According to r2SCAN, the (1 1 0) facet of RuZr3O [Cmcm, No. 63] (6.3 Å thick layer) has a surface energy of 1.8 J/m2.